* H-type La2Si2O7, neutral Si vacancy (V_{Si}) (site 1 of 4), 44-atom host supercell, chemical potentials taken from the elemental phases: DFT (PBEsol) formation enthalpy 11.24 eV
* rhombohedral UCaO4, neutral F interstitial (F_{i}), 24-atom host supercell, chemical potentials taken from the elemental phases: r2SCAN meta-GGA (remark: doubtful: the cell isn't fully relaxed) formation enthalpy 0.31 eV
* Hf3 Se5 Sn2 Te5 in P1, #1, neutral Te vacancy (V_{Te}) (site 3 of 5), 30-atom host supercell, chemical potentials taken from the elemental phases: r²SCAN+D3(BJ)-ATM (remark: doubtful: it includes the strain energy of another functional's geometry) formation enthalpy 2.40 eV
* Al2 Ga6 N7 P1 in P3m1, #156, neutral Ga vacancy (V_{Ga}) (site 4 of 6), 48-atom host supercell, chemical potentials taken from the elemental phases: PET-OMat-S (machine-learned potential) formation enthalpy 4.69 eV
* Ni3 Pd1 Se6 in R3, #146, neutral Pd antisite on the Ni site (Pd_{Ni}) (site 3 of 3), 30-atom host supercell, chemical potentials taken from the elemental phases: DFT (PBEsol) formation enthalpy 0.08 eV
* ZrFe4P2 in P42/mnm, neutral P vacancy, 28-atom cell, from the pure elements: MACE-MPA-0 (machine-learned potential) formation enthalpy 3.49 eV
* Heusler TiCu2In, neutral Ti antisite on the Cu site (Ti_{Cu}), 32-atom host supercell, chemical potentials taken from the elemental phases: DFT (PBEsol) formation enthalpy 0.77 eV
* HfCoIn5 in P4/mmm, neutral Co vacancy, 28-atom cell, from the pure elements: DFT (PBEsol) formation enthalpy 0.31 eV
* Li2InAlSe4 in I-42m, neutral Al-on-Li antisite, 40-atom cell, from the pure elements: r2SCAN meta-GGA formation enthalpy 3.14 eV
* YTi2Rh2 in I4/mmm, neutral Y vacancy, 25-atom cell, from the pure elements: r²SCAN+SOC formation enthalpy 3.69 eV
* Na2ThAs2 in P-3m1, neutral Th vacancy, 45-atom cell, from the pure elements: r²SCAN+D4 formation enthalpy 8.18 eV
* MoIr6Rh in P-6m2, neutral Rh-on-Ir antisite (site 2 of 2), 24-atom cell, from the pure elements: r2SCAN meta-GGA formation enthalpy -0.01 eV
* Co2 Ge1 Ni2 Si3 in Pm, #6, neutral Si antisite on the Ge site (Si_{Ge}), 32-atom host supercell, chemical potentials taken from the elemental phases: mBEEF (remark: doubtful: it includes the strain energy of another functional's geometry) formation enthalpy -0.24 eV
* As2 S1 Sc4 Se1 in P2/m, #10, neutral Sc vacancy (V_{Sc}) (next to 3 As, 2 S and 1 Se), 32-atom host supercell, chemical potentials taken from the elemental phases: BEEF-vdW (remark: doubtful: it includes the strain energy of another functional's geometry) formation enthalpy 1.95 eV
* CdZn3S3Se in P3m1, neutral Zn-on-Cd antisite (next to 1 S and 3 Se), 48-atom cell, from the pure elements: DFT (PBEsol) formation enthalpy -0.52 eV
* Ge1 I2 Sr4 Te1 in P2/m, #10, neutral Te antisite on the Sr site (Te_{Sr}) (next to 2 Ge, 3 I and 1 Te), 32-atom host supercell, chemical potentials taken from the elemental phases: vdW-DF3-opt2 (remark: doubtful: it includes the strain energy of another functional's geometry) formation enthalpy 0.65 eV
* Y4Bi3 in I-43d, neutral Y interstitial, 28-atom cell, Y-rich: mBEEF (remark: doubtful: it includes the strain energy of another functional's geometry) formation enthalpy 3.18 eV
* Al4 Ga2 In1 P7 in Imm2, #44, neutral In antisite on the P site (In_{P}) (site 7 of 7), 28-atom host supercell, chemical potentials taken from the elemental phases: N12 (remark: doubtful: it includes the strain energy of another functional's geometry) formation enthalpy 2.75 eV
* Ni4 Pd1 Ti1 in F-43m, #216, neutral Pd vacancy (V_{Pd}), 24-atom host supercell, chemical potentials taken from the elemental phases: DFT (PBEsol) formation enthalpy 2.62 eV
* Ba4PbSn3O12 in Im-3m, neutral Sn vacancy, 40-atom cell, from the pure elements: MS0 (remark: doubtful: it includes the strain energy of another functional's geometry) formation enthalpy 11.26 eV
* Al1 Co2 Zr2 in P4/mbm, #127, neutral Co antisite on the Al site (Co_{Al}), 30-atom host supercell, chemical potentials taken from the elemental phases: r²SCAN+rVV10 (remark: doubtful: it includes the strain energy of another functional's geometry) formation enthalpy 0.53 eV
* Ag1 Au3 Ba2 Ga4 in P-4m2, #115, neutral Ga antisite on the Au site (Ga_{Au}) (5-fold site), 30-atom host supercell, chemical potentials taken from the elemental phases: HSE06 hybrid DFT (remark: doubtful: it includes the strain energy of another functional's geometry) formation enthalpy 0.22 eV
* HfGe5N8 in R-3m, neutral N vacancy (next to 3 Ge and 1 Hf), 28-atom cell, from the pure elements: DFT-LDA (remark: doubtful: it includes the strain energy of another functional's geometry) formation enthalpy 1.91 eV
* Ca1 Mg5 Sc4 in P4/mmm, #123, neutral Mg vacancy (V_{Mg}) (site 2 of 3), 40-atom host supercell, chemical potentials taken from the elemental phases: DFT-LDA (remark: doubtful: it includes the strain energy of another functional's geometry) formation enthalpy 1.65 eV